1. Mg1 Pb1 Se3 Sn1 (Imm2): AM05 (remark: without LO-TO splitting) highest Γ-point phonon frequency 217 cm^-1
2. C2 Cd1 Ni1 O6 (R-3), -2% biaxial strain in the (0001) plane: PBEsol (remark: without LO-TO splitting) highest Γ-point phonon frequency 1416 cm^-1
3. Ac2SeSBr2 (P-4m2), +1.5% biaxial strain in the (001) plane: r²SCAN (remark: without LO-TO splitting) highest Γ-point phonon frequency 207 cm^-1
4. Cd4 Hg2 S3 Se2 Te1 (C2): SevenNet-0 (machine-learned potential) (remark: without LO-TO splitting) highest Γ-point phonon frequency 237 cm^-1
5. Ni2 Te1 (Cmcm), +1.5% biaxial strain in the (010) plane, other dimensions held: r2SCAN+rVV10 (remark: without LO-TO splitting) highest Γ-point phonon frequency 273 cm^-1
6. ordered Hf0.25Zr0.25Ti0.5S2 (P3m1), -3% uniaxial strain along [11-20]: rVV10 (remark: without LO-TO splitting) highest Γ-point phonon frequency 363 cm^-1
7. CaCuGeSi2 (I4mm): PET-OMat-S (machine-learned potential) (remark: without LO-TO splitting) highest Γ-point phonon frequency 287 cm^-1
8. CuZnHgBSe4 (I-4): PBEsol (remark: without LO-TO splitting) highest Γ-point phonon frequency 573 cm^-1
9. MgCd4Se5 (I-4): PBEsol (remark: without LO-TO splitting) highest Γ-point phonon frequency 272 cm^-1
10. ordered Ba0.5Sr0.25Ca0.25S (P2/m), +0.75% uniaxial strain along [100]: HSE06 (remark: without LO-TO splitting) highest Γ-point phonon frequency 250 cm^-1
11. PbMnBr2I2 (C2/m), on the lattice of PbCdBr2I2: HSE06+D3(BJ) (remark: without LO-TO splitting) highest Γ-point phonon frequency 164 cm^-1
12. AgScGeO4 (I-4): PBEsol (remark: without LO-TO splitting) highest Γ-point phonon frequency 794 cm^-1
13. NiGe (nickel germanide) (P4/nmm): PBEsol (remark: without LO-TO splitting) highest Γ-point phonon frequency 284 cm^-1
14. O8 Zn6 Zr1 (Fm-3m): r²SCAN (remark: without LO-TO splitting) highest Γ-point phonon frequency 645 cm^-1
15. Al3 Fe4 (I4/mmm), +3% uniaxial strain along [001]: r²SCAN (remark: without LO-TO splitting) highest Γ-point phonon frequency 347 cm^-1
16. KAuO2 (potassium aurate) (Cmcm): r²SCAN (remark: without LO-TO splitting) highest Γ-point phonon frequency 608 cm^-1
17. Ag1 Cu1 P1 S4 (I-4), -4.5% biaxial strain in the (001) plane, other dimensions held: PET-OMAD-S (machine-learned potential) (remark: without LO-TO splitting) highest Γ-point phonon frequency 539 cm^-1
18. As1 Rh2 (Fm-3m): PBEsol (remark: without LO-TO splitting) highest Γ-point phonon frequency 252 cm^-1
19. Ca2TiO4 (Pbam): SevenNet-0 (machine-learned potential) (remark: without LO-TO splitting) highest Γ-point phonon frequency 656 cm^-1
20. Na3NbS2Se2 (Fmm2): HSE06 (remark: without LO-TO splitting) highest Γ-point phonon frequency 443 cm^-1
21. Ag2 Zn1 (I4/mmm), +2.4% biaxial strain in the (100) plane: HSE12s (remark: without LO-TO splitting) highest Γ-point phonon frequency 151 cm^-1
22. Ga1 Mg1 Ti1 Zn1 (Pmmm): PBEsol (remark: without LO-TO splitting) highest Γ-point phonon frequency 325 cm^-1
23. ordered Mg0.25Cd0.75S (R3m): HISS (remark: without LO-TO splitting) highest Γ-point phonon frequency 377 cm^-1
24. N3 Ta2 Ti1 (Amm2): SevenNet-0 (machine-learned potential) (remark: without LO-TO splitting) highest Γ-point phonon frequency 572 cm^-1